Calculated properties

| compound | space group | method | formation energy [eV per atom] |
|---|---|---|---|
| NaNi2O4 | Pmmn | r2SCAN+U | -1.15 |
| Zr5Ti2N6H2 | R-3m, No. 166 | r²SCAN | -1.65 |
| In2ZrS5 | P-3m1, No. 164 | r2SCAN+rVV10 | -1.13 |
| CdNi2O4 | R-3m, No. 166 | r²SCAN | -1.11 |